{"compound": "YIn3S6", "space_group": "P21/m", "method": "r²SCAN+rVV10", "ρ_calc [g/cm3]": 4.84, "energy above the convex hull of competing phases [meV/atom]": 20, "cohesion energy [eV/atom]": 4.23, "lab value": "YIn3S6 (orthorhombic, Pbam): density = 4.38 g/cm³ (directly measured density)"}
{"compound": "stannite Cu2MgSnSe4", "method": "r²SCAN+rVV10", "atomic volume [A^3/atom]": 23.7}
{"compound": "Ti2VO5", "space_group": "C2/c", "method": "r²SCAN+U, with PBEsol+U's ε∞", "total (electronic + ionic) dielectric constant": 34.6}
{"compound": "AlSe", "space_group": "P63/mmc", "system": "carriers: electrons, per-atom: 0.1", "method": "PBEsol", "superconducting critical temperature Tc with 0.1 extra electrons per atom [K]": 5.5, "anisotropic Tc at a doping of 0.1 electrons per atom [K]": 5.6, "electron-phonon coupling strength with 0.1 extra electrons per atom": 0.75, "Allen-Dynes logarithmic average frequency ωln for n-type doping of 0.1 carriers per atom [meV]": 12.7}
{"compound": "CuGeO3", "space_group": "R-3", "method": "r²SCAN+U", "Λ50 (r2SCAN+U phonon BTE, 300 K) [nm]": 39.6, "4-phonon to total scattering rate ratio τ_4ph⁻¹/τ_tot⁻¹ for heat-carrying modes (phonon BTE, r2SCAN+U, 300 K) [%]": 28.0}
{"compound": "K2Zn3SiAs4", "space_group": "C222", "method": "r²SCAN", "aa component of the lattice thermal conductivity tensor at 300 K (BTE with r2SCAN force constants) [W/m-K]": 1.78, "lattice contribution to the thermal conductivity along b at 300 K (Boltzmann transport, r2SCAN meta-GGA) [W/m-K]": 0.61, "κL,c(300 K) from DFT (r2SCAN) + phonon BTE [W/m-K]": 1.71, "phonon mean free path at 50% cumulative lattice thermal conductivity at 300 K (BTE, r2SCAN) [nm]": 11.6, "κL (avg., isotopically pure, 300 K, r2SCAN-BTE) [W/m-K]": 1.38, "4-phonon to total scattering rate ratio for heat-carrying modes (phonon BTE, r2SCAN, 300 K) [%]": 12.3}
{"compound": "Sc2Cu2Zn15", "space_group": "R-3m", "method": "r²SCAN", "net magnetization [μ_B/atom]": 0.00}
{"compound": "CrSe2", "space_group": "P-3m1", "method": "Meep, on r²SCAN+rVV10", "extinction ratio of the wire-grid polariser at a wavelength of 365 nm [dB]": 22.4, "TM transmittance of the wire-grid polarizer at 365 nm [%]": 66}